compound, space group, system, functional, remark, result
IGZO, P2/m, "Ga and Zn ordered in rows, atom: O with 1 Zn at 1.98 Å and 3 In at 2.15 to 2.17 Å", r2SCAN ΔSCF, such values missed their lab check, O 1s core-level binding energy shift relative to the average over O sites in the perfect crystal -0.24 eV
Me3SiNMe2/Cu(111) (clean surface), -, "coverage 1.14 per nm², intact", RPA@PBEsol//r2SCAN+rVV10, not checked against measurements, adsorption energy E_ads (negative = exothermic) -0.46 eV
two H trapped at one O vacancy in amorphous In–Ga–Zn–O with an In:Ga:Zn cation ratio of 1:2:1, -, "Fermi level at the conduction band minimum, against ½O2 and ½H2", HSE06, a learned potential made the glass; not checked against measurements, σ of the defect formation energy E^f over all sampled sites for q = +2 0.32 eV; σ of the defect formation energy E^f over all sampled sites for q = 0 0.32 eV
"amorphous mixed oxide of indium, gallium and zinc in the atomic proportions 3:1:2", -, "O atom (neighbours Ga at 1.82 Å (which has 4 O), In at 2.11 Å (5 O), Zn at 2.18 Å (4 O), In at 2.22 Å (6 O); 1.58 Å from the defect) at an O vacancy (charge +2; the missing O was bonded to 1 In, 2 Ga and 1 Zn; nearest metals Zn at 2.0 Å, In at 2.1 Å, Ga at 2.2 Å, Ga at 2.3 Å and In at 3.7 Å)", r2SCAN with half a core hole, such values missed their lab check; a learned potential made the glass; includes a lasting rearrangement of the glass, change in oxygen K-edge X-ray absorption onset energy from that of the same atom without the defect -0.29 eV; shift of the intensity-weighted mean energy of the O K-edge absorption vs. the same atom with the defect absent -0.17 eV
CH2CC* dissociation to CHCC* + H* on Si-terminated IrSi(011) (cell axes ordered b < a < c), -, -, RPBE//rev-vdW-DF2, not checked against measurements, ΔE_rxn (species adsorbed separately) 0.83 eV
gas-phase dissociative ionization e⁻ + ZrMeCl → ZrMe⁺ + Cl + 2 e⁻, -, -, r2SCAN-D4//ωB97X-D3(BJ), not checked against measurements; a ground state's spin is unsure, thermodynamic threshold (T = 0 K) 11.47 eV
"amorphous mixed oxide of indium, gallium and zinc in the atomic proportions 2:1:1", -, "Ga atom (neighbours O at 1.82, 1.83 and 1.90 Å; H at 1.59 Å; nearest metal Ga at 3.07 Å; 1.59 Å from the defect) at an O vacancy holding one H (charge -1; as H on metal; the missing O was bonded to 2 In and 1 Ga; nearest metals In at 1.9 Å, Ga at 2.1 Å, In at 2.3 Å, Zn at 2.7 Å and Zn at 3.2 Å)", r2SCAN, "not checked against measurements; a learned potential made the glass; it may ionize in a larger cell; metals trap two of the electrons, and in HSE06 such forms are almost never as stable as charge +1; without the cell's charged background, about 0.2 eV higher per unit of positive charge; with the core hole its sign may differ", "initial-state ΔBE(Ga 1s) vs. the Ga mean in the defect-free film -0.06 eV; initial-state contribution to the Ga 1s binding energy shift, referenced to the same atom with no defect present -0.04 eV"
gas-phase abstraction Pt(MeCp)(CH3)3 + Cl → Pt(cyclo[C(CH2)CHCHCHCH])(CH3)3 + HCl, -, -, ωB97X-D3(BJ), -, "ΔSr(T = 298 K, P = 1 bar) 17.6 J/(mol K); change in zero-point energy on reaction -17.6 kJ/mol"
gaseous Ti(OiPr), -, name: isopropoxotitanium, r2SCAN-D4//ωB97X-D3(BJ), "the doublet is spin-contaminated, so the true gap may differ much; a ground state's spin is unsure", Eel(doublet) − Eel(quartet) 0.19 eV
gaseous GaF3(NHMe2), -, name: (dimethylamine)trifluorogallium, binary-encounter-Bethe (BEB) theory on Hartree-Fock orbitals with an ωB97M-V threshold, not checked against measurements, Maxwell-averaged electron ionisation rate coefficient ⟨σv⟩ at Te = 2 eV 4.5e-17 m³/s; Maxwell-averaged electron ionisation rate coefficient ⟨σv⟩ at Te = 3 eV 6.5e-16 m³/s; Maxwell-averaged electron ionisation rate coefficient ⟨σv⟩ at Te = 5 eV 6.9e-15 m³/s; Maxwell-averaged electron ionisation rate coefficient ⟨σv⟩ at Te = 10 eV 5.3e-14 m³/s
neutral C atom interacting with a neutral Fe atom in vacuum, -, "lowest electronic state found, spin-unrestricted", scalar-relativistic Hartree-Fock, unlike r2SCAN's, number of unpaired electrons (nα − nβ) at r = 0.25 Å 2; number of unpaired electrons (nα − nβ) at r = 0.3 Å 2; number of unpaired electrons (nα − nβ) at r = 0.35 Å 2; number of unpaired electrons (nα − nβ) at r = 0.4 Å 2; number of unpaired electrons (nα − nβ) at r = 0.6 Å 2; number of unpaired electrons (nα − nβ) at r = 0.7 Å 2
sphalerite zinc selenide, -, Ge substituting for Zn, HSE06, a charge may not be stable, emission FWHM at 300 K for hole capture in charge state 0 0.37 eV
bare Co(0001), -, "reaction [C2H5O]* + HfCl4 → Cl* + [C2H5O]HfCl3 at a full inhibitor layer of ethanol (bound by EtOH → C2H5O* + ½ H2; 5.4 per nm²), less one molecule per cell,, 1.47 nm² cell", r2SCAN+rVV10, the reference layer relaxed to a lower form, QTAIM charge of the reacting Co atom at the transition state 0.30 e; QTAIM charge of the reacting O atom at the transition state -1.14 e; QTAIM charge of the reacting Hf atom at the transition state 2.35 e; QTAIM charge of the reacting Cl atom at the transition state -0.66 e
amorphous Ga-Zn-O with Ga:Zn = 2:1, -, "O atom (neighbours Ga at 1.87 Å (which has 4 O), Zn at 2.00 Å (4 O), Ga at 2.03 Å (5 O), Zn at 2.04 Å (6 O); 2.36 Å from the defect) at interstitial H (charge 0; as H on metal; nearest metals Zn at 1.7 Å, Ga at 1.9 Å, Ga at 2.6 Å, Zn at 2.8 Å and Ga at 3.4 Å)", r2SCAN, a learned potential made the glass; the structure isn't a minimum in HSE06; this form is never the stable one in HSE06, s-projected atomic spin population (PAW sphere) 0.005 electrons; atomic p spin population (PAW sphere) 0.096 electrons
neutral Fe atom interacting with a neutral W atom in vacuum, -, "lowest electronic state found, relative to the separate atoms", scalar-relativistic CCSD(T), "not checked against measurements; lacks spin-orbit coupling, which matters here", interaction potential at an internuclear distance of 1 Å 123.6 eV; interaction potential at an internuclear distance of 1.2 Å 40.38 eV; interaction potential at an internuclear distance of 1.3 Å 21.90 eV; interaction potential at an internuclear distance of 1.4 Å 11.19 eV; interaction potential at an internuclear distance of 1.8 Å -0.678 eV; interaction potential at an internuclear distance of 2 Å -1.298 eV
tantalum carbide, Fm-3m, "randomly distributed W_Ta substitutional defects, 12.0 per 100 lattice sites, or 24% of the Ta sites", PBEsol, -, density of states at the Fermi level 0.31 states/(eV atom)